According to transition-state theory on rev-vdW-DF2//r2SCAN+rVV10, the reaction Hf(OtBu)4 → C16H35HfO4* + H* (by C-H scission; Hf(OtBu)4 = tetrakis(tert-butoxo)hafnium) at a full inhibitor layer of aniline (bound by aniline → C6H6N* + ½ H2; 5.4 per nm²), less one molecule per cell, on pristine Cu(111) (supercell area 1.48 nm², p_gas = 10 Pa) (remark: not checked against measurements; with estimated vibrations) has an Arrhenius activation energy of the reaction from the adsorbed state at 250 °C of 3.13 eV, a log10 of the forward rate constant from the adsorbed state (s⁻¹) at 250 °C of -18.5, a decadic logarithm of the reverse reaction rate constant, k in s⁻¹, at 250 °C of 9.3 and a log10 of the reaction probability at 250 °C of -33.4. At the HSE06 hybrid DFT level, a Si dangling bond (backed by three Si) near the interface of SiO2 on Si(001) under 1.5% biaxial compression (0.9 Å from interface 2 on the Si side) (remark: one site in one model; one charge is only metastable; this method failed its lab check) shows an ε(+1/0) − E_VBM, Si of -0.22 eV, a distance of the (+1/0) trap level below E_C of Si of 1.17 eV, a Fermi level above the amorphous SiO2 VBM at which charge states +1 and 0 have equal formation energy of 3.95 eV and an E_C − E_t (+1/0, a-SiO2) of 3.52 eV.